Calculated properties

According to r²SCAN on HSE06 geometries, a Ca–vacancy defect pair (Ca_Al–Vac_N) in 2H-aluminum nitride (charge -1, spin 1/2, about C1 symmetry, nucleus: N with 4 Al at 1.91 to 1.92 Å and 1 Ca at 2.95 Å, 1.92 Å from the atom with the most spin) (remark: in a test radical the isotropic part was over 25% off the all-electron value) has a ¹⁴N isotropic hyperfine coupling constant of 26.2 MHz and a dipolar hyperfine coupling T of ¹⁴N (A∥ = A_iso + 2T) of 2.13 MHz. At the PBEsol on HSE06 geometries level, a Sn–vacancy defect pair (Sn_Ga–Vac_Ga) in wurtzite gallium nitride (charge 0, spin 1, about Cs symmetry, nucleus: N with 3 Ga at 1.92 to 1.93 Å, with the most spin, mean of 2 alike) shows a ¹⁴N isotropic hyperfine coupling constant of 12.3 MHz, a dipolar hyperfine coupling T of ¹⁴N (A∥ = A_iso + 2T) of 15.2 MHz, a ¹⁴N quadrupole coupling constant e²qQ/h of 2.65 MHz and a Voronoi atomic spin population ρ of 0.677 electrons.